Computed values

[r²SCAN] Ca2SiS4 [Ama2] (remark: has imaginary modes; without LO-TO splitting): highest-frequency Γ mode without LO–TO splitting = 545 1/cm
[r²SCAN+U] YFe2O4 [C2/m]: percentage change in lattice constant a for a volume change of 1% = 0.29, Δb/b (%) per 1% ΔV/V = 0.33, axial strain ε_c (%) at a volume strain of 1% = 0.37
[r²SCAN+rVV10] Hg2CdTe2Se [Cmc21]: calculated E_g^SOC = 0.00 eV
[r²SCAN] tetragonal Co8Ir [I4/mmm]: dω_max/dP = 2.3 cm-1/GPa, Grüneisen parameter of the highest-frequency mode = 1.73, lowest Grüneisen parameter among modes from 50 cm-1 upward = 1.16, K_0 = 209 GPa